DFT results

Calculations on a neutral V vacancy in Mg2InVO6 (R3) (40-atom cell) with r²SCAN yield a total magnetic moment per cell of 5.001 Bohr magnetons and a maximum atom-resolved spin moment of 0.687 Bohr magnetons.
With SevenNet-l3i5 (machine-learned potential), we obtain for a F dopant on an O site (next to 2 Li and 1 Ta) in lithium tantalate (Cmcm) (1 in 18) a substitution energy of -0.23 eV.